Calculated properties

compound; system; functional; remark; relative energy of OH beside two trapped electrons with respect to the hydride (q = -1) [eV]
interstitial H in amorphous Ga-Zn oxide (Ga:Zn = 2:1); mean over sites; HSE06 (relaxed in HSE06); "a learned potential made the glass; not checked against measurements; some of its traps are shallow in r2SCAN, and may ionise in a larger cell"; -0.17
interstitial H in a non-crystalline In-Ga-Zn mixed oxide (In:Ga:Zn = 2:3:1 by moles of metal); averaged across sites; HISS; "a learned potential made the glass; not checked against measurements; some of its traps are shallow in r2SCAN, and may ionise in a larger cell"; -0.22